Simulation summary

At the PBEsol level, In2AlGaP2Sb2 (space group Cm, no. 8) (-1.6% equibiaxial strain in (010)) (remark: without LO-TO splitting) shows a highest Γ-point phonon frequency of 373 cm-1.